rhombohedral NaCaCl3 in R3c was studied in PBEsol, where its mean atomic volume equals 26 Å³ per atom.

CaMgPb2P4 in P2221 (2 + 2 superlattice) was studied in HSE06, where its calculated density equals 4.396 g/cm3, its mean nearest-neighbour (NN) spacing equals 2.623 Å, its lattice constant a equals 6.229 Å, its unit-cell edge length b equals 11.83 Å, its unit cell dimension c equals 6.179 Å and its Mg–neighbour distance averaged over the 4 closest atoms equals 2.600 Å.

tetragonal Hf2Zn in I4/mmm was studied in PBEsol, where its E_form equals -0.2 eV per atom.

Within r2SCAN, tetragonal TiAuGeSi in P4/nmm is found to have a DOS within ~0.4 eV of EF of 0.484 states/eV per atom.